Formula, Symmetry, System, Method, Remark, Result
orthorhombic Au7AgIn6Sn2, "Pmm2, #25", -, HSE06, -, density of states within about 0.4 eV of the Fermi energy 0.289 states/eV per atom
tetragonal Ga2GeTe, "I-42d, #122", "(110) slab, 12.6 Å thick layer", r²SCAN+rVV10, -, ionization energy 4.82 eV
Mn4Co8Pb3Sb, Pm-3m, -, r²SCAN, -, ρ_calc 10.77 g/cc; mean nearest-neighbour distance 2.589 Å; unit cell dimension a 6.047 Å; mean nearest-neighbour (NN) distance of lead for a coordination number of 8 2.639 Å; mean nearest-neighbour (NN) distance of antimony for a coordination number of 8 2.558 Å
tetragonal MgNi2Si2, "I4/mmm, #139", "(100) slab, 5.7 Å thick layer", r²SCAN, -, WF 4.50 eV
trigonal Sc3Cu4Sn2, "P31m, #157", "neutral tin-on-scandium antisite (Sn_Sc), supercell size: 27 atoms", r²SCAN+SOC, -, density of states within about 0.4 eV of the Fermi energy 0.502 states/eV per atom
cubic AuSb, "Fm-3m, #225", "(110) slab, 4.0 Å thick layer", r²SCAN, -, WF 4.35 eV
InGaTe3, Cmc21, -, HSEsol, doubtful, optical extinction coefficient at a wavelength of 193 nm 2.336
IrCo2NiGa4, R-3m, "(11-20) surface, 8.2 Å film", PBEsol, -, density of states within about 0.2 eV of the Fermi energy 0.557 states/eV per atom; maximum local spin moment 0.000 μB
monoclinic ZnSi3O7, "Cc, #9", "neutral silicon-on-zinc antisite (Si_Zn), supercell size: 44 atoms", DD-r²SCANH, -, theoretical largest E_g near the Fermi energy 6.395 eV; theoretical HOMO-LUMO gap 6.395 eV
monoclinic ZrPt4S5Se5, "Cm, #8", -, PET-OMat-S+D3(BJ) (machine-learned potential), doubtful: it relaxed to a cell whose proportions differ from the given one's by over 8%, ΔH_f -0.62 eV per atom
Si2AsNO, P21, -, HSE06, -, atomic volume 15.6 Å³/atom
Mg3MnO4, I4/mmm, "(100) surface, 10.6 Å film", PBEsol, not the ground state, total magnetic moment per atom 0.62 μB per atom
orthorhombic MnWO4 (manganese(II) tungstate), "Cmcm, #63", "neutral hydrogen in an interstitial position (H_i), supercell size: 36 atoms", optB88-vdW, not the ground state, M_tot per cell 29 μB; maximum local spin moment 4.523 μB
WReSe4, Pmmn, "sheet, 3 layers", r²SCAN, -, density of states within about 0.2 eV of the Fermi energy 0.407 states/eV per atom
tetragonal copper cadmium germanium selenide, -, -, SCAN+rVV10, -, 589 nm reflectivity 25.45 %; refractive index at 589 nm 2.705; optical extinction coefficient at a wavelength of 589 nm 0.887; refractive index at 193 nm 2.110; optical extinction coefficient at a wavelength of 193 nm 1.789
Mg2BiVO6, Cmcm, "Se substituting for O (4-fold site), 1 in 24", BEEF-vdW, -, theoretical largest E_g near the Fermi energy 2.626 eV; theoretical HOMO-LUMO gap 2.626 eV